Computed values

crystal & space group & case & functional & result & measured \\
\hline
BeP2 & P41212 & (001) slab, 12.7 Å film & MS2 & electron affinity (EA) 3.9 eV & - \\
Mg2GeO4 & Fddd & V_O⁰, 28-atom cell & vdW-DF-cx & calculated largest Eg near the Fermi energy 2.877 eV; calculated ε(lowest unoccupied) − ε(highest occupied) 2.877 eV & Mg2GeO4 (spinel, Fd-3m): optical gap 5.1 eV (film, spectroscopic ellipsometry) \\